Calculated properties

PdSrSi3 in Fmm2, No. 42 by TPSS -> computed bandgap 0.00 eV
V3W3N4 in P4mm, (110) surface, 8.2 Å film by rev-vdW-DF2 -> workfunction 3.89 eV
Ga7InAs3Sb5 in Pm, No. 6, neutral Ga-site vacancy (V_Ga) (site 4 of 7), 32-atom simulation cell, with respect to the elemental phases by mBEEF (remark: doubtful: it includes the strain energy of another functional's geometry) -> formation enthalpy 2.22 eV
Sn2Ga3IrScY2 in Amm2, No. 38 by r2SCAN meta-GGA -> incompressibility 85 GPa